Calculated properties

With HISS, we obtain for a neutral Ge vacancy in Ca2RhGeSn (C2/m) (30-atom cell) a DOS within ~0.4 eV of EF of 0.369 states/eV per atom.
With optB86b-vdW, we obtain for Zn-site Al (AlZn) (3-fold site) in MgZn2WO6 (R3, no. 146) (1 of 8 replaced) a M_tot per cell of 0.999 Bohr magnetons and a maximum site-projected spin moment of 0.259 Bohr magnetons.
Calculations on Sc5GaN6 (C2/m, no. 12) with MACE-MPA-0 (machine-learned potential) yield a volume of 11.2 A^3/atom.
Calculations on the V3C(010) surface (Cmcm, no. 63) (12.6 Å thick) with HSE yield a DOS within ~0.2 eV of EF of 0.436 states/eV per atom.
With r²SCAN-L, we obtain for Ti-site Ta (TaTi) in ZrTi2Te6 (P-31m, no. 162) (1 of 6 replaced) a DOS within ~0.4 eV of EF of 0.486 states/eV per atom.
With r²SCAN, we obtain for AuAsTe (C2/m, no. 12) a DOS within ~0.2 eV of EF of 0.242 states/eV per atom.
With HSEsol, we obtain for a neutral vacancy on the I sublattice (VI) in Eu2PI (R-3m, no. 166) (28 atoms/cell) a M_tot per cell of 99 Bohr magnetons and a maximum site-projected spin moment of 6.932 Bohr magnetons.
With mBEEF, we obtain for the ZrNi2In5(100) surface (I4/mmm, no. 139) (10.8 Å thick) (remark: doubtful: it includes the strain energy of another functional's geometry) an E_surf of 1.03 J/m^2.
With GGA-PBEsol, we obtain for MgCd2ZnTe4 (Cm) a formation energy of -0.48 eV/atom.
With HSE, we obtain for Zr-site Nb (NbZr) in Zr2GaN (P6_3/mmc, no. 194) (1 of 16 replaced) a DOS within ~0.4 eV of EF of 0.304 states/eV per atom.
With HSEsol, we obtain for LiPoO2Br (P21/m) a theoretical E_gap of 4.18 eV.
Calculations on a neutral Ti vacancy (next to 2 C and 4 N) in Ti4CrCN4 (C2/m) (30-atom cell) with r²SCAN (remark: not the ground state) yield a spin polarisation in the vicinity of the Fermi level of -3.26 %, a M_tot per cell of 6.573 Bohr magnetons and a maximum site-projected spin moment of 2.367 Bohr magnetons.
With r²SCAN+D3(BJ), we obtain for an isolated sheet of AlB7N4P4 (Cm, no. 8) (1 ML) an avg. NN distance rNN of 1.618 Å, a separation of the outermost nuclei along the surface normal of 10.66 Å, an a-axis length of 2.613 Å and a lattice constant b of 5.026 Å.
With r²SCAN, we obtain for a neutral vacancy on the Rh sublattice (VRh) in Ir2RhAl3 (P4/mmm, no. 123) (24 atoms/cell) a mean outward relaxation of the nearest neighbours around the defect of -0.066 Å and a displacement d_max of the most displaced host atom of 0.066 Å.
Calculations on Sr3CaAl4O10 (P1, no. 1) with TPSSh (remark: doubtful: it includes the strain energy of another functional's geometry) yield a ΔE_mix vs. Ima2 Ca2Al2O5 and Ima2 Sr2Al2O5 of 4.583 meV/atom.
With r²SCAN, we obtain for Rb2TeBr4I2 (C2/m) a volume of 39.2 A^3/atom.